First-principles data

Al- and Ta-codoped o-Hf0.5Zr0.5O2 (Pca2₁), Al at 6.25% and Ta at 6.25% of the cation sublattice, 0 GPa, Hf14Zr14Al2Ta2O64 quasirandom supercell, single configuration
functional: r2SCAN+rVV10
effective coordination number of Ta: 6.5
mean bond length of Ta: 2.035 Å
effective coordination number of O: 3.3
mean bond length of O: 2.111 Å

Sc+Ta co-substituted Hf0.5Zr0.5O2 with the tetragonal P42/nmc structure (cation-site fractions: 3.12% Sc, 3.12% Ta), 0 GPa, Hf15Zr15ScTaO64 quasirandom supercell, single configuration
functional: r2SCAN+rVV10
effective coordination number of Ta: 4.6
mean bond length of Ta: 1.953 Å
effective coordination number of O: 3.3
mean bond length of O: 2.139 Å